Compound & Symmetry & Theory & V_zz at the Mg nucleus [×10²¹ V/m²] & Electric field gradient asymmetry η at the magnesium nucleus & abs(C_Q) for Mg [MHz] & Highest ν_NQR(Mg) [MHz] & V_zz at the Ti nucleus [×10²¹ V/m²] & Electric field gradient asymmetry η at the titanium nucleus \\
\hline
MgMn3TiO8 & Cm & r2SCAN+U & 0.59 & 0.66 & 2.86 & 0.801 & -5.12 & 0.74 \\